DFT results

| crystal | system | method | N-O distance (breaking bond) [Å] | N-O Mayer bond order (breaking bond) | Rh-O distance (forming bond) [Å] | Rh-O Mayer bond order (forming bond) |
|---|---|---|---|---|---|---|
| transition state of the gas-phase oxygen transfer Rh(EtCp) + N2O → RhO(EtCp) + N2 | on the triplet potential energy surface | ωB97X-D3(BJ) | 1.55 | 0.74 | 1.99 | 0.60 |